{"formula": "Pt3Rh", "sg": "Pm-3m, cubic", "case": "pressure: 4 GPa", "xc": "PBEsol", "V/N [Å³/atom]": 14.5}